crystal	experiment	method	energy of formation [eV per atom]
pyrochlore neodymium zirconium oxide	formation enthalpy = -967.24 kcal/mol (298 K)	DFT-r2SCAN	-3.76